DFT results

Compound & Symmetry & Functional & Energy of formation [eV/atom] \\
\hline
BaIr4Bi12 & Im-3 & r2SCAN meta-GGA & -0.19 \\
Ca2HfTiO6 & R3 & r2SCAN meta-GGA & -3.52 \\
WMn2B4 & Immm & DFT (PBEsol) & -0.45 \\
TiSi6(BH4)4F24 & C2 & r2SCAN+rVV10 & -2.05 \\
CeZr2N4 & Pnma & r2SCAN meta-GGA & -1.72 \\
ZnTa2O4 & P63/mmc & r2SCAN meta-GGA & -2.25 \\
TaNb2Ge6 & C222 & r2SCAN meta-GGA & -0.28 \\
Ag16CdIn15Se16S15I & P1 & HSEsol & -0.52 \\
TaNbO5 & Pnma & r2SCANh & -2.91 \\
CoPd4Pt2Cu & P4/mmm & r2SCAN meta-GGA & -0.09 \\
ZrNi6In2Ga4 & P6/mmm & r2SCAN+rVV10 & -0.38 \\
Cs3Ti5O11 & P21/m & r2SCAN meta-GGA & -2.98 \\